First-principles data

* wurtzite GaN in P63mc, Mn on Ga's site next to interstitial F, charge +2, spin 1/2, about Cs symmetry, nucleus: Ga with 4 N at 1.93 to 1.99 Å, 3.19 Å from the atom with the most spin, mean of 2 alike: r²SCAN on HSE06 geometries (remark: may be spin-contaminated; the sign means little, as η is near 1) ⁶⁹Ga nuclear quadrupole coupling eQV_zz/h 12.3 MHz
* beta-Ga2O3 in C2/m, complex formed by substitutional beryllium on the gallium site and substitutional hafnium on the gallium site (Be_{Ga}–Hf_{Ga}), charge +1, spin 1/2, on the Ga site with 4 O at a mean 1.84 Å and the Ga site with 6 O at a mean 2.00 Å, about C1 symmetry, nucleus: Ga with 6 O at 1.91 to 2.11 Å, 2.11 Å from the atom with the most spin: DD-PBE0 on HSE06 geometries ⁶⁹Ga nuclear quadrupole coupling eQV_zz/h 23.3 MHz, atomic spin population (Voronoi partitioning) -0.006 electrons